DFT results

Crystal  Case  Functional  Result
first-order saddle point on the gas-phase ligand-exchange pathway from WO₂Cl₂ + AlH(CH₃)₂ to WH(O)₂Cl + Al(CH₃)₂Cl  step 2 of the 2-step path with 2S+1 = 1  ωB97X-D3(BJ)  Al–Cl separation for the bond created by the reaction 2.23 angstrom; Al-Cl MBO (bond formed on reaction) 0.76
the gas-phase ligand exchange NiHCl + AlH3 → NiH2 + AlH2Cl  -  ωB97X-D3(BJ)  d(Al–Cl) of the new bond in the second product 2.10 angstrom; MBO of the newly formed Al–Cl bond in product 2 1.18; Hirshfeld charge of the aluminum atom in the second product 0.52 e
product complex (PC) of the gas-phase ligand-exchange reaction InCl₃ + Al(N(CH₃)₂)3 ⟶ In(N(CH₃)₂)Cl₂ + Al(N(CH₃)₂)2Cl  S = 0  ωB97X-D3(BJ)  Al–Cl separation for the bond created by the reaction 2.13 angstrom; Al-Cl MBO (bond formed on reaction) 1.16